ZrGeSSe<sub>3</sub> in Cmc2<sub>1</sub>, isolated sheet, 1L; HSE03; computed minimum vertical band gap 1.611 eV
CsAcSSe(11-20) surface in R3m, film 8.9 angstroms in thickness; PBEsol; computed minimum vertical band gap 2.390 eV
ordered In<sub>0.5</sub>Ga<sub>0.5</sub>P<sub>0.75</sub>As<sub>0.25</sub>(010) surface in Cm, film 10.1 angstroms in thickness; HISS; computed minimum vertical band gap 2.426 eV
ordered Mg<sub>0.5</sub>Cd<sub>0.5</sub>S<sub>0.5</sub>Se<sub>0.5</sub> in P3m1; HSE06; computed minimum vertical band gap 2.737 eV
RbTlS in P3m1, (11-20) surface, 8.6 Å film; HSE06; computed minimum vertical band gap 2.374 eV
Ga3AlP2Sb2 in R3m, (11-20) surface, 10.2 Å film; HSE06; computed minimum vertical band gap 1.342 eV
MgCuP(11-20) surface in P6<sub>3</sub>mc, film 5.9 angstroms in thickness; PBEsol (remark: doubtful: the cells may differ in a second way, such as a distortion that only some of them made, so their differences needn't come from the stated change); computed minimum vertical band gap 1.244 eV
InGeO<sub>3</sub> in P-31m; LDA; computed minimum vertical band gap 1.422 eV
YTeBr in Pmmn, isolated sheet, 2 monolayers; r2SCAN+rVV10; computed minimum vertical band gap 1.846 eV
In<sub>2</sub>Te(0001) surface in P-3m1, film 5.5 angstroms in thickness; HSE06; computed minimum vertical band gap 1.688 eV
HfSSe in P2<sub>1</sub>/m; r2SCAN+D3(BJ); computed minimum vertical band gap 1.109 eV
Tl2PtCl5Br in No. 107, (100) face, t_film = 6.9 Å; r2SCAN; computed minimum vertical band gap 1.978 eV
dicopper tin trisulfide(010) surface in Imm2, film 17.1 angstroms in thickness; HSE06; computed minimum vertical band gap 0.718 eV
scheelite-type barium molybdate(VI) in I4<sub>1</sub>/a, (001) surface plane, film 12.6 angstroms in thickness; v2-sregTM; computed minimum vertical band gap 4.237 eV [expt.: bulk BaMoO4 (scheelite, I41/a): optical gap 4.47 eV (powder, ball-milled 30 min at 850 rpm, crystallite size 27 nm, UV-Vis absorption)]
ordered In<sub>0.4</sub>Al<sub>0.6</sub>As(010) surface in Cm, film 6.2 angstroms in thickness; HSE06; computed minimum vertical band gap 1.311 eV
LiF<sub>2</sub>H(10-10) surface in R-3m, film 5.2 angstroms in thickness; HSE06; computed minimum vertical band gap 8.323 eV
CsRbHCl(11-20) surface in R3m, film 6.8 angstroms in thickness; HSE06; computed minimum vertical band gap 3.388 eV
ordered BeSn<sub>0.5</sub>Si<sub>0.5</sub>P<sub>2</sub> in I-4; r2SCAN; computed minimum vertical band gap 1.546 eV
CdSiSb2, (110) film, about 9 Å thick (on the ordered crystal's own axes); HISS; computed minimum vertical band gap 1.002 eV
BeZnTe2 in I-42d, (110) surface, 10.3 Å film; r2SCAN+SOC; computed minimum vertical band gap 2.360 eV
K<sub>3</sub>H<sub>2</sub>F(100) surface in Immm, film 9.7 angstroms in thickness; SCAN+rVV10; computed minimum vertical band gap 3.478 eV
InBiTe<sub>2</sub>(11-20) surface in R3m, film 11.0 angstroms in thickness; LDA; computed minimum vertical band gap 0.695 eV
ScBN<sub>2</sub>(11-20) surface in P3m1, film 9.1 angstroms in thickness; HSE06; computed minimum vertical band gap 1.766 eV
LiAgMoO<sub>4</sub>(100) surface in I-4, film 7.6 angstroms in thickness; r2SCAN; computed minimum vertical band gap 3.310 eV